First-principles data

Within r²SCAN+rVV10, the reaction HBpin → B(pin)* + H* (HBpin = pinacolborane) on amorphous Al2O3 with 7.2 OH per nm² (1.11 nm² cell) (remark: one patch of a glass that a learned potential made; the slab has a lower form) is found to have a dTS(B–O) of the bond formed in the reaction of 1.42 Å, a dTS(H–Al) of the bond formed in the reaction of 1.61 Å, a dTS(B–H) of the bond cleaved in the reaction of 2.03 Å and a lower bound on the imaginary frequency of the transition state of 106 cm⁻¹.
Within r²SCAN+rVV10, the reaction O-BCl2* + H2O → O-BCl(OH)* + HCl (co-reactant's ligand exchange; following O-H* + BCl3 → O-BCl2* + HCl; the grafted B is bonded to one O of the surface) on SiO₂(101) surface (α-cristobalite) bearing 4.9 OH/nm² as single silanols (lateral cell area of 1.63 nm²) is found to have a d(B–O) at the TS (bond formed) of 1.42 Å, a d(H–O) at the TS (bond formed) of 1.07 Å, a d(H–Cl) at the TS (bond formed) of 1.77 Å, a TS bond length of the shorter of the two O–H bonds that are cleaved of 1.07 Å, a R(O-H) in the transition-state geometry, longer of the two bonds broken of 1.41 Å and a TS bond length of the B–Cl bond that is cleaved of 2.35 Å.